Calculated properties

SrRuCoAs$_{2}$ (I-4m2), neutral vacant Sr site, 25 atoms per supercell; DFT-HSE06; DOS within ~0.4 eV of E$_{F}$: 0.240 states/eV per atom